dehydrogenation of H2O* to OH* by adsorbed N,N'-dimethylacetamidinate to form the adsorbed amidine on Ru(10-15), HMe-amd: N,N'-dimethylacetamidine, Me-amd: N,N'-dimethylacetamidinate by rev-vdW-DF2 (remark: not checked against measurements) -> reaction energy (each species adsorbed separately) -0.43 eV
the gas-phase dissociative electron attachment e⁻ + InF(OH)2 → InF(OH)⁻ + OH by PBE0-D3(BJ)//ωB97X-D3(BJ) (remark: not checked against measurements) -> thermochemical threshold energy at 0 K 0.63 eV
amorphous In-Ga-Zn oxide (In:Ga:Zn = 1:1:2), O atom (neighbours Ga at 1.88 Å (which has 4 O), In at 2.06 Å (5 O), In at 2.19 Å (6 O)), defect-free, quenched sample 2, 1 eV broadening, energy scale calibrated to ZnO's measured peak by r2SCAN with a full core hole (remark: such values missed their lab check; a learned potential made the glass) -> onset of the O K-edge absorption (where the cross-section reaches 0.25 Mb) 531.99 eV, centroid of the O K-edge absorption (over 528 to 548 eV) 538.09 eV, peak energy of the O K-edge absorption (1st of 2 peaks) 534.0 eV, peak energy of the O K-edge absorption (2nd of 2 peaks) 537.0 eV
Mo5Si3 (molybdenum silicide) [I4/mcm, No. 140], vacancy on the molybdenum sublattice (V_Mo), Mo on Wyckoff site 16k by r2SCAN + defect scattering theory (remark: not checked against measurements) -> residual resistivity in the dilute limit (averaged over directions) 49.4 μΩ cm per at.%, residual resistivity in the dilute limit (along a) 48.6 μΩ cm per at.%, residual resistivity in the dilute limit (along c) 51.1 μΩ cm per at.%
an O vacancy in amorphous InGaZnO4 (cooled at 270 K/ps), mean over sites, Fermi level at the conduction band minimum, against ½O2 by DD-PBE0 (remark: a learned potential made the glass; not checked against measurements) -> formation energy (charge +2) 4.17 eV
CH3CCH2 adsorbed on Al/Ir-terminated IrAl(110) by rev-vdW-DF2 -> shortest bond from adsorbate C to surface Ir 2.08 Å, longest C-H bond length within the adsorbate 1.11 Å, longest C-C bond length within the adsorbate 1.52 Å
bare Ru(0001) versus amorphous Si3N4 with 4.3 NH2 and 4.3 NH per nm², initial uptake of (diisopropylamino)silane after the inhibitor (dimethylamino)trimethylsilane (100 Pa; a layer with a one-molecule gap in each cell wherever it stays), precursor at 10 Pa by transition-state theory on rev-vdW-DF2//r2SCAN+rVV10 (no better than guessing on published processes) (remark: this method missed its lab check on sticking probabilities; first steps on ideal surfaces, not a film's selectivity; one patch of a glass that a learned potential made; the slab has a lower form; this approach missed its lab check on selectivity; uptake on Ru(0001) may be too high; uptake on Si3N4 may be too low) -> log10 of the uptake rate on Ru(0001) over that on Si3N4 (150 °C) 13.3, log10 of the uptake rate on Ru(0001) over that on Si3N4 (250 °C) 12.0, log10 of the uptake rate on Ru(0001) over that on Si3N4 (350 °C) 11.1
HfZrO4 (hafnium zirconium oxide) [Pc, No. 7], hydrogen–scandium defect pair (H_i–Sc_Hf), polar orthorhombic phase, Hf and Zr in alternate (001) planes, charge -2, C1 symmetry, local vibrational mode: the 2nd highest of 3 by DFT (r2SCAN) -> harmonic wavenumber 1329 cm-1, harmonic wavenumber (D in place of the defect's H) 958 cm-1
Ti substituting for Hf at the 180° domain wall on (100) in ferroelectric orthorhombic (Pca2_1) Hf0.5Zr0.5O2, with the tetragonal pattern reversed and the polar layers in register, cations ordered in planes that alternate along c, charge 0, defect at (0, 0, 0) of the non-polar parent's cell, one defect per 51 Å² of wall by r2SCAN+rVV10 -> shortest bond of Ti (at its best place at the wall) 1.84 Å, Bader charge of Ti (at its best place at the wall) 2.34 e, shortest bond of Ti (in its preferred domain) 1.85 Å, Bader charge of Ti (in its preferred domain) 2.35 e
In-Ga-Zn oxide (amorphous, 5:1:6 metal atomic ratio), O atom (bonded to 2 In, 1 Ga and 1 Zn at 1.83 to 2.43 Å), quenched sample no. 2, free of defects by LAK on r2SCAN geometries (remark: such values missed their lab check; a learned potential made the glass) -> quadrupole coupling C_Q of ¹⁷O 3.31 MHz
Ge (Fd-3m) with As on 1.85% of the Ge sites (8.1×10²⁰ cm⁻³), periodic array of neutral dopants, at the undoped r2SCAN lattice, no spin-orbit coupling, conduction band edge taken at L by LAK on r2SCAN geometries (remark: not checked against measurements) -> energy of the conduction valley at Γ relative to the band edge (undoped host) 0.032 eV, energy of the conduction valley at 0.81 of the way from Γ to X relative to the band edge (undoped host) 0.300 eV, change on doping in the energy of the conduction valley at 0.81 of the way from Γ to X relative to the band edge 0.084 eV
Sc-doped wurtzite AlN (25% of cations replaced), dopants in full columns along [0001], zero stress, Al36Sc12N48 supercell, lowest-energy unconstrained polarization switching path found for 48 formula units by DFT (r2SCAN) (remark: not checked against measurements) -> switching barrier 74.1 meV per formula unit
reaction Ru(acac)* + H* → Ru* + Hacac* on Al-terminated RuAl(100), Hacac: acetylacetone (enol), acac: acetylacetonate by rev-vdW-DF2 (remark: this method puts whole depositions too far uphill) -> reaction energy (each species adsorbed separately) 0.39 eV
the reaction W(C6H6)2(g) + Si2H6(g) → WSi2(s) + 6 C2H2(g) + 3 H2(g) by RPBE//rev-vdW-DF2 (remark: this method missed its lab check, putting depositions too far uphill) -> electronic reaction energy 9.27 eV, reaction free energy with each gas at 1 bar (200 °C) 3.54 eV, reaction free energy with each gas at 1 bar (300 °C) 2.48 eV, reaction free energy with each gas at 1 bar (400 °C) 1.40 eV
the second transition state in the aqueous cleavage of the Si-O bond of Si(CH3)(OH)2-OSiH3 (a cluster model of a low-k organosilicate) by water (helped by NH4⁺), 3 further explicit waters, etchant at 1 mol/L, associative path; at this point: Si-O breaks and 2 H transfers by B3LYP-D4/C-PCM -> Si-O distance (bond to the leaving group) 1.845 Å, magnitude of the imaginary frequency 305 cm-1
Re-Be compound ReBe2 [P6_3/mmc, No. 194], J ∥ [-12-10] on (10-10), single crystal, Fuchs-Sondheimer-type diffuse surfaces with p = 0 by r2SCAN + a Boltzmann size-effect model (remark: not checked against measurements; its bulk resistivity comes from a calculation that missed its lab check) -> square-wire resistivity at 295 K (5 nm wide) 37.4 μΩ cm, square-wire resistivity at 295 K (10 nm wide) 27.2 μΩ cm, square-wire resistivity at 295 K (20 nm wide) 22.0 μΩ cm
Os-Al compound Os2Al3 [I4/mmm, No. 139] by r2SCAN with spin–orbit coupling (remark: not checked against measurements) -> product ρλ of resistivity and mean free path (constant mean free path, along a) 12.2 ×10⁻¹⁶ Ω m², product ρλ of resistivity and mean free path (constant mean free path, along c) 48.6 ×10⁻¹⁶ Ω m², product ρλ of resistivity and mean free path (constant mean free path, averaged over directions) 16.3 ×10⁻¹⁶ Ω m²
bond-breaking step that turns adsorbed RhF4 into adsorbed RhF3 plus fluorine adatom on Al/Rh-terminated RhAl(110) by optB88-vdW//rev-vdW-DF2 (remark: this method puts whole depositions too far uphill) -> reaction energy (each species adsorbed separately) 0.63 eV
O at the Cu Σ11 (332) symmetric tilt GB with [1-10] tilt axis (fcc), area per solute atom of 1.20 nm² by DFT (PBEsol) (remark: only its sign in r2SCAN was checked against measurements) -> Rice-Wang change in the work of separation per solute atom (negative if embrittling) (solute at its most stable site on either fracture surface) -1.24 eV
the gas-phase dissociative ionization e⁻ + GeMe3(OH) → GeMe3 + OH⁺ + 2 e⁻ by B2GP-PLYP-D3(BJ)//ωB97X-D3(BJ) (remark: not checked against measurements) -> thermochemical threshold energy at 0 K 17.49 eV
trigonal YOF, sulfur incorporated on the fluorine sublattice (S_F), chemical potentials referenced to the elemental phases by rev-vdW-DF2 with HSE06 band edges (remark: not checked against measurements) -> formation energy with Fermi level in mid gap 6.16 eV, most stable charge with Fermi level in mid gap -1 e
bixbyite In2O3 [Ia-3], Sc on In's site, C2-symmetric In site, neutral, 1e20 defects/cm³ by HSE06 (partly with r2SCAN force constants) + T-matrix and Boltzmann transport (remark: the same calculation in r2SCAN missed its lab check) -> lattice thermal conductivity at 300 K (with only the defect's mass change) 12.4 W/(m K), lattice thermal conductivity at 300 K (with only the defect's force-constant change) 12.7 W/(m K)
gaseous Ti(CH2SiMe3)Cl3, name: trichloro(trimethylsilylmethyl)titanium by PBE0-D3(BJ)//ωB97X-D3(BJ) (remark: not checked against measurements) -> vertical ionization energy 9.67 eV, vertical electron affinity 1.72 eV, adiabatic electron affinity 2.29 eV, anion vertical detachment energy 2.74 eV
gas-phase dissociative ionization e⁻ + AlCl2(OEt) → AlCl2 + OEt⁺ (rearranged) + 2 e⁻ by PBE0-D3(BJ)//ωB97X-D3(BJ) (remark: not checked against measurements) -> thermochemical threshold energy at 0 K 10.92 eV